Simulation summary

r2SCAN+U and HSE06 run on Ba2VO4 in P21/c finished: wavenumber of the most intense infrared band = 653 1/cm, IR intensity of the most intense mode = 1359 km/mol, sum of infrared (IR) band intensities = 5727 km/mol, wavenumber of the highest-lying longitudinal polar phonon = 801 1/cm
DFT-r2SCAN run on Ag3AsSe3 in R3c finished: wavenumber of the most intense infrared band = 227 1/cm, IR intensity of the most intense mode = 243 km/mol, sum of infrared (IR) band intensities = 516 km/mol, wavenumber of the highest-lying longitudinal polar phonon = 244 1/cm